baddeleyite (zirconium dioxide), missing O atom next to an Al-on-Zr substitution, charge -1, on the O site with 4 Zr at 2.15 to 2.27 Å, atom: Zr with 6 O at 2.07 to 2.30 Å, 2.1 Å from the defect; PBEsol ΔSCF on r2SCAN geometries (remark: such values missed their lab check, which had only other elements); Zr 3d core-level shift relative to the perfect crystal: -1.12 eV
amorphous ZrO2 film on amorphous Al2O3, Zr atom (bonded to 6 O at 2.00 to 2.73 Å; 2.0 Å from the defect's centre; 0.5 Å into the amorphous ZrO2 from the interface) at an O vacancy (charge 0; 0.6 Å into the amorphous ZrO2 from the interface) in a stack; PBEsol ΔSCF on HSE06 geometries (remark: atoms' shifts narrowly missed their lab check; one small model of the interface); Zr 3d binding energy shift with respect to the same atom without the defect: -0.76 eV; initial-state component of the Zr 3d CLS vs. the same atom in the defect-free cell: -0.30 eV; contribution of final-state screening to the zirconium 3d XPS shift compared with the same atom without the defect: -0.46 eV
orthorhombic Hf0.5Zr0.5O2(100) slab supported on non-crystalline SiO2, Zr atom (bonded to 7 O at 2.02 to 2.33 Å; 1.0 Å into the orthorhombic Hf0.5Zr0.5O2 from the interface) in a stack; HSE06 ΔSCF (remark: atoms' shifts narrowly missed their lab check; one small model of the interface; the alloy is an ordered stand-in); Zr 3d XPS chemical shift referenced to the mean line in the interior of the orthorhombic Hf0.5Zr0.5O2: 0.02 eV
monoclinic HZO [No. 7], oxygen divacancy, polar orthorhombic phase, Hf and Zr in alternate (001) planes, charge 0, on the O site with 2 Hf at 2.12 to 2.24 Å and 2 Zr at 2.15 to 2.26 Å, atom: Zr with 5 O at 2.03 to 2.24 Å, 2.1 Å from the defect; PBEsol ΔSCF on r2SCAN geometries (remark: such values missed their lab check, which had only other elements); Zr 3d core-level shift relative to the perfect crystal: -1.41 eV